Calculated properties

formula  space group  system  functional  result
O6PtSr2Ti  I4/m, tetragonal  -  N12-SX  calculated min. direct gap 2.733 eV
CrGa2O8Te  Cmmm, orthorhombic  (001) biaxial strain, ε = -2.4%  r2SCAN  lattice parameter along the a axis 6.133 Å; b-axis length 6.368 Å; unit-cell edge length c 6.084 Å; theoretical density 6.248 g/cm3; nearest-neighbor distance averaged over all atoms 1.890 Å; shortest Ga nearest-neighbour distance 1.935 Å
CuF6Rh  P-3, trigonal  -  SevenNet-l3i5 (machine-learned potential)  aggregate shear-wave velocity VS 2.225 km s⁻¹; Debye characteristic temperature from elastic data 313.6 K
Ca4O5Zn  I4, tetragonal  -  HSE06  lattice parameter along the a axis 7.407 Å; unit-cell edge length c 4.790 Å; theoretical density 3.863 g/cm3; nearest-neighbor distance averaged over all atoms 2.247 Å; shortest Zn nearest-neighbour distance 2.065 Å; longest Zn–neighbour distance in the first coordination sphere 2.259 Å
wurtzite MgSe  P63mc, hexagonal  -2.25% uniaxial deformation along [1-100]  PET-MAD-S 1.6 (machine-learned potential)  volume 26 Å³ per atom
Ag4SSeSi2Te6Zn2  P1, triclinic  -  MACE-MPA-0 (machine-learned potential)  shear modulus (VRH average) 12.98 GPa; isotropic Young's modulus in the Voigt–Reuss–Hill (VRH) scheme 35.09 GPa; VRH Poisson's ratio 0.352; polycrystalline longitudinal elastic wave velocity vl 3.260 km s⁻¹; aggregate shear-wave velocity VS 1.558 km s⁻¹; Debye characteristic temperature from elastic data 169.8 K
CdHg4S3Te2  Imm2, orthorhombic  -  PET-OMAD-S (machine-learned potential)  enthalpy of formation -0.2 eV per atom
Ir2LiSc4  R-3m, rhombohedral  -  PBEsol  N(E) within ~0.2 eV of EF 0.880 states/eV per atom; shear modulus (VRH average) 29.57 GPa; isotropic Young's modulus in the Voigt–Reuss–Hill (VRH) scheme 81.20 GPa; elastic stiffness constant C11 142.1 GPa; elastic stiffness constant C12 85.88 GPa; elastic stiffness constant C13 91.05 GPa
Mg2Ni  I4/mcm, tetragonal  -  PBEsol  frequency of the lowest Γ-point optical mode (negative values denote imaginary frequencies) -53.40 cm⁻¹
AgCuHfHgS4  I-4, tetragonal  -  PBEsol  volume 22 Å³ per atom
In4SeS  P-3m1  -  r2SCAN+rVV10  enthalpy of formation -0.4 eV per atom
PtRu3  Imm2, orthorhombic  -  RPA@r2SCAN  enthalpy of formation 0.0 eV per atom